Computed values

We ran r2SCAN+rVV10//rev-vdW-DF2 on SiHI* → SiI* + H* on the Si/Ti-terminated C54-TiSi₂(131) surface (lattice parameters a < b < c) (remark: not checked against measurements) and found that its reaction energy at infinite separation of the adsorbed species is 0.06 eV.
We ran rev-vdW-DF2 on the reaction W(CH3)* → W* + CH3* on Si-terminated tetragonal WSi2(112) precovered with 4.8 CH per nm² (1.24 nm² of surface per periodic cell) (remark: this method puts whole depositions too far uphill; the surface itself rearranges; the layer rearranges into a higher form than its reference, and a lower one may exist) and found that its reaction energy at infinite separation of the adsorbed species is -0.25 eV.
When P(CH₃)₃* → P(CH₃)₂* + CH₃* on the Al/Cu-terminated θ-CuAl₂(101) surface is calculated with rev-vdW-DF2 (remark: not checked against measurements), the reaction energy at infinite separation of the adsorbed species is -0.06 eV.
When the etch step (*Si)2SiCl2 + F(g) → (*Si)SiCl2F + *Si• (F• breaking the Si-Si back bond; once the site has reacted with 1 Cl2) on Si(100)-(2×1) slab fully Cl-capped at the dimers, one Cl per dimer atom (simulation cell with a 1.18 nm² cross-section parallel to the surface) is calculated with RPBE//r2SCAN+rVV10 (remark: not checked against measurements; includes the strain of a crowded layer; the path was followed in a higher electronic state), the ΔE_rxn (separated reactants → product) is -4.45 eV.
When the reaction CH3I* → CH3* + I* on Si-terminated ZrSi2(021) (axes c < a < b) is calculated with RPBE//rev-vdW-DF2 (remark: not checked against measurements), the reaction energy at infinite separation of the adsorbed species is -1.93 eV.
When bond scission in adsorbed cyclo[CH₂CH₂CHCHCH] yielding CpH(ads) and H(ads) on RuAl(110) with a terminating layer of Al and Ru is calculated with rev-vdW-DF2 (remark: not checked against measurements), the reaction energy at infinite separation of the adsorbed species is -0.49 eV.
We ran RPBE//r2SCAN+rVV10 on the reaction SiH2Cl* → SiH2* + Cl* (decomposition of an adsorbed fragment; the group's Cl moves to a surface Ge atom that is three or more bonds from its site, and its Si atom bonds to a surface Ge atom that is two bonds from its site) at the two atoms of one dimer (Ge-SiH2Cl and Ge-Cl) on otherwise bare Ge(001)-(2×1) strained −3.0% in plane (cell cross-section 2.41 nm² parallel to the surface) (remark: not checked against measurements; a state with two lone dangling bonds may have a lower, spin-polarized form; other bonds change too; the reference surface relaxed to a lower form) and found that its E_rxn is 0.82 eV.
When the reaction SiHCl2* → SiHCl* + Cl* (decomposition of an adsorbed fragment; the group's Cl moves to a surface Si atom that is three or more bonds from its site, and its Si atom bonds to a surface Si atom that is two bonds from its site) at the two atoms of one dimer (Si-SiHCl2 and Si-H) on Si₀.₅Ge₀.₅(001)-(2×1) at the Si in-plane lattice parameter (ε = −2.0%), otherwise clean (cell cross-section 2.36 nm² parallel to the surface) is calculated with RPBE//r2SCAN+rVV10 (remark: not checked against measurements; a state with two lone dangling bonds may have a lower, spin-polarized form; one random arrangement of the alloy), the E_rxn is -0.34 eV.
When the reaction NHNH* → 2 NH* on Rh(100) is calculated with optB88-vdW//rev-vdW-DF2 (remark: not checked against measurements), the reaction energy at infinite separation of the adsorbed species is -1.01 eV.
We ran HSE06-D3(BJ)//r2SCAN+rVV10 on the ligand transfer F* + SiCl4 → Cl* + SiFCl3, which hands Cl to a top Al atom (originally bonded to 5 F) on (01-12) surface of α-AlF₃ at its pentacoordinate site (simulation cell with a 1.92 nm² cross-section parallel to the surface) (remark: not checked against measurements; the ligand ends on another atom) and found that its ΔE_r from the lowest-energy bound state found to the separated products is 1.08 eV.
When CH₃CH₂CH₂C(ads) → CH₃CH₂CHC(ads) + H(ads) on Al/Cu-terminated η2-CuAl(001) in the b < c < a axis setting is calculated with RPBE//rev-vdW-DF2 (remark: not checked against measurements), the reaction energy at infinite separation of the adsorbed species is 0.64 eV.
When the etch step (*N)SiF3 + HF(g) + HF(g) → *NH + HF(g) + SiF4(g) (HF breaking the last Si-N back bond, with a second HF as the proton's relay; once the site has reacted with 2 HF; the site also has a dative bond to *NH2) on a-Si₃N₄ (NH₂ areal density = 4.3 nm⁻², NH areal density = 4.3 nm⁻²) (reacting Si initially bonded to three F (1.61, 1.61, 1.63 Å) and two N (1.73, 2.15 Å), breaking the 1.73 Å bond, cell area 1.16 nm²) is calculated with HSE06-D3(BJ)//r2SCAN+rVV10 with a CCSD(T) cluster correction (remark: not checked against measurements; its edge-sharing tetrahedra may be unusually reactive; one patch of a glass that a learned potential made; one site of one small amorphous model; the by-product is still bonded; the surface is metastable, as it has a lower form), the ΔE (separated reactants → adsorbed products) is -1.40 eV and the product desorption energy (total for both gas molecules) is 0.89 eV.
When the ligand transfer O* + SOF2 → O-SOF* + F*, which hands F to a top Mg atom (originally bonded to 5 O) on MgO(100) at zero adsorbate coverage (simulation cell with a 1.41 nm² cross-section parallel to the surface) is calculated with r2SCAN+rVV10 (remark: not checked against measurements; a halogen has also taken the site of a surface O; its electronic state is in doubt; other bonds change too), the ΔE_rxn (separated reactants → product) is -1.19 eV.
We ran r2SCAN+rVV10 on the reaction F* + H* → HF(g) (recombinative desorption) at facing atoms of two dimer rows (Ge-F and Sn-H) on clean Ge(001)-(2×1) apart from the reaction site (cell cross-section 2.56 nm² parallel to the surface) (remark: not checked against measurements) and found that its ΔE to the non-interacting products (reaction energy) is 0.93 eV, its energy change of reaction up to the adsorbed products is 0.65 eV and its energy cost of desorbing the gaseous product from the surface is 0.28 eV.
We ran PBE0-D3(BJ) on r2SCAN+rVV10 geometries on the reaction Na-O + HF → Na-F + H-O of one molecule with one Na-O bond in a-Na₂Si₂O₅ (averaged over 3 representative bonds) (remark: the same calculation in r2SCAN+rVV10 missed its lab check on reaction energies; a learned potential made the glass; the search is unsure in glasses with a metal; many such bonds gave no path; at some sites the attacked bond doesn't fully break) and found that its overall reaction energy from the free gas molecule and guest-free glass to the product (negative if downhill) is -0.83 eV.
When the reaction Zr-O + NH3 → Zr-NH2 + H-O of one molecule with one Zr-O bond in a-Zr₂Al₂O₇ (single Zr–O bond (2.03 Å) chosen for low TS and product energies, attacked Zr with 7 O neighbours, leaving O with 1 Al and 2 Zr neighbours at angles of 104° and 129° to the bond) is calculated with rev-vdW-DF2 on r2SCAN+rVV10 geometries (remark: the same calculation in r2SCAN+rVV10 missed its lab check on reaction energies; a learned potential made the glass; other bonds change too; the search is unsure in glasses with a metal; the attacked bond doesn't fully break), the overall reaction energy from the free gas molecule and guest-free glass to the product (negative if downhill) is 0.78 eV.
When the reaction Ni(iPr-dad)* → Ni* + iPr-dad* on Ni/Si-terminated NiSi(010) (axes b < a < c) (iPr-dad: 1,4-diisopropyl-1,4-diazabutadiene) is calculated with rev-vdW-DF2 (remark: this method puts whole depositions too far uphill; the surface itself rearranges), the reaction energy at infinite separation of the adsorbed species is -0.20 eV.
We ran rev-vdW-DF2//r2SCAN+rVV10 on the etch step Cl2(g) → Cl (on 1 O and 2 Zr) + Cl (on 1 Zr) (Cl2 breaking its Cl-Cl bond) on bare monoclinic ZrO₂(001) slab (computational cell spanning 1.07 nm² in the surface plane) (remark: not checked against measurements; the molecule's bond ends only stretched, and its full parting wasn't followed; the surface is metastable, as it has a lower form) and found that its ΔE (separated reactants → product) is -0.92 eV.
When the reaction Hf(NH2)Cl2* → Hf(NH)Cl2* + H* on Hf/N-terminated HfN(100) is calculated with rev-vdW-DF2 (remark: this method puts whole depositions too far uphill), the reaction energy at infinite separation of the adsorbed species is -0.31 eV.
When the reaction Ta(NH2)Cp2* + H* → Ta(NH2)(Cp)* + CpH* on N-terminated ε-TaN(10-11) is calculated with optB88-vdW//rev-vdW-DF2 (remark: this method puts whole depositions too far uphill), the reaction energy at infinite separation of the adsorbed species is -0.25 eV.
We ran optB88-vdW//rev-vdW-DF2 on Si₃H₈* → SiH₃SiH₂* + SiH₃* on NbSi₂(10-12) with Si termination and a N(CH₃)₂ precoverage of 3.9 per nm² (1.53 nm² of surface per periodic cell) (remark: not checked against measurements; an adsorbed state may be short-lived; it may split as it lands; the surface itself rearranges; the layer rearranges into a higher form than its reference, and a lower one may exist) and found that its reaction energy at infinite separation of the adsorbed species is -0.58 eV.
When CH₃CH₂CH₂(a) → CH₃CHCH₂(a) + H(a) on the Si-terminated (110) face of Mo₅Si₃ is calculated with RPBE//rev-vdW-DF2 (remark: not checked against measurements), the reaction energy at infinite separation of the adsorbed species is -0.41 eV.
When the surface reaction HCOOH_ads → COOH_ads + H_ads on single-crystal Pt(111) is calculated with rev-vdW-DF2 (remark: not checked against measurements), the reaction energy at infinite separation of the adsorbed species is -0.46 eV.
We ran RPBE//rev-vdW-DF2 on the reaction Mo((CH3)3CN)2(N(CH3)2)2* → Mo((CH3)3CN)2(N(CH3)2)* + N(CH3)2* on Mo/Si-terminated tetragonal MoSi2(110) (remark: this method puts whole depositions too far uphill) and found that its reaction energy at infinite separation of the adsorbed species is -1.50 eV.
We ran PBE0-D3(BJ) on r2SCAN+rVV10 geometries on the reaction Ge-Se + HBr → Ge-Br + H-Se of one molecule with one Ge-Se bond in a-GeSe₂ (for one 2.39 Å Ge–Se bond chosen for its low-energy transition state, attacked Ge coordinated by 4 Se, leaving Se by 2 Ge, Ge–Se–Ge angle 103°) (remark: the same calculation in r2SCAN+rVV10 missed its lab check on reaction energies; a learned potential made the glass; counted from a lower form of the glass) and found that its overall reaction energy from the free gas molecule and guest-free glass to the product (negative if downhill) is -0.22 eV.
When the reaction Si-O + NH3 → Si-NH2 + H-O of one molecule with one Si-O bond in glassy SiO_x at x = 1.5 (Si₄₄O₆₆ structural model) (single site chosen for a low-energy product: bond length 1.63 Å, Si under attack with 4 O neighbors, departing O with 2 Si neighbors and a bond angle of 153°) is calculated with r2SCAN+rVV10 (remark: this method missed its lab check on reaction energies; the glass is a bond-switching model), the overall reaction energy from the free gas molecule and guest-free glass to the product (negative if downhill) is -0.04 eV.
When the reaction Ge-Se + HCl → Ge-Cl + H-Se of one molecule with one Ge-Se bond in amorphous GeSe (at one 2.4 Å bond picked as typical, with the attacked Ge bonded to 2 Se and 2 Ge, and the leaving Se to 2 Ge at an angle of 96° to the bond) is calculated with rev-vdW-DF2 on r2SCAN+rVV10 geometries (remark: the same calculation in r2SCAN+rVV10 missed its lab check on reaction energies; a learned potential made the glass; the attacked bond doesn't fully break), the overall reaction energy from the free gas molecule and guest-free glass to the product (negative if downhill) is 0.83 eV.
We ran optB88-vdW//rev-vdW-DF2 on the reaction Hf(N(CH3)2)4* → Hf(CH3NCH2)(N(CH3)2)3* + H* on Si-terminated HfSi(210) (axes b < c < a) (remark: this method puts whole depositions too far uphill) and found that its reaction energy at infinite separation of the adsorbed species is -0.14 eV.
When the etch step (*N)(*O)2Si(NH2) + HF(g) + NH3(g) → (*N)(*O)2SiF + NH3(g) + NH3(g) (HF replacing NH2, with NH3 as the proton's relay) on amorphous Si₂N₂O surface bearing 1.7 NH₂ groups, 3.4 OH groups and 3.4 NH groups per square nanometer (site: Si, initial bonds: O 1.63 Å, O 1.64 Å, N 1.71 Å, N 1.72 Å, bond broken: 1.71 Å, cell area: 1.18 nm²) is calculated with RPBE//r2SCAN+rVV10 (remark: not checked against measurements; its edge-sharing tetrahedra may be unusually reactive; one patch of a glass that a learned potential made; one site of one small amorphous model; the surface is metastable, as it has a lower form), the ΔE (separated reactants → separated products) is -0.95 eV, the ΔE (separated reactants → adsorbed products) is -1.47 eV and the product desorption energy (total for both gas molecules) is 0.53 eV.
When the reaction Ta-N + CH3OH → Ta-OCH3 + H-N of one molecule with one Ta-N bond in a-Ta₃N₅ (for one 2.09 Å bond chosen as representative, with 5 N around the Ta under attack and 4 Ta around the leaving N, at 97°, 99° and 148° to the bond) is calculated with PBE0-D3(BJ) on r2SCAN+rVV10 geometries (remark: the same calculation in r2SCAN+rVV10 missed its lab check on reaction energies; a learned potential made the glass; other bonds change too; the search is unsure in glasses with a metal; the molecule splits at another bond first; the attacked bond doesn't fully break), the overall reaction energy from the free gas molecule and guest-free glass to the product (negative if downhill) is 2.22 eV.
When the splitting of surface-bound HI into hydrogen and iodine adatoms on the (110) face of molybdenum already carrying 1.8 CH₂CHCHCH₂ per square nanometer (1.12 nm² of surface per periodic cell) is calculated with rev-vdW-DF2 (remark: not checked against measurements; the layer has a lower arrangement that the search missed), the reaction energy at infinite separation of the adsorbed species is -2.65 eV.
We ran RPBE//r2SCAN+rVV10 on the reaction CH3* + H* → CH2* + H2(g) (elimination from an adsorbed fragment; the group's H leaves with the other site's H) at two bonded surface atoms (Si-CH3 and C-H) on otherwise hydrogen-terminated 4H-SiC(11-20) surface (calculated in a cell of 1.07 square nanometers) (remark: not checked against measurements; the path's product lies well above the lowest) and found that its E(separated products) − E(initial state) is 3.90 eV, its E_adsorbed products − E_reactants, before desorption is 3.93 eV and its ΔE for desorption of the volatile product is -0.03 eV.